{"compound": "TiV2Se6", "system": "two-dimensional crystal", "method": "DFT-HSE06", "remark": "doubtful: this k-mesh is coarse for a metal", "work function [eV]": 5.36}
{"compound": "Zr3NbAl12", "space_group": "P4mm", "system": "Ge substituting for Al (site 2 of 8), 1 in 24", "method": "BEEF-vdW", "density of electronic states g(E) within roughly 0.4 eV on either side of the Fermi level [states/eV per atom]": 0.334}
{"compound": "ScCuSeS", "space_group": "Cm, monoclinic", "method": "DFT-PBEsol", "formation energy from the elements [eV atom⁻¹]": -1.23}
{"compound": "Hf5S8Se2", "space_group": "P3m1, trigonal", "system": "As atom occupying a S lattice site (As_S) (site 6 of 8), 1-in-24 replacement", "method": "LDA (VWN)", "calculated electronic gap between occupied and empty levels [eV]": 0.000}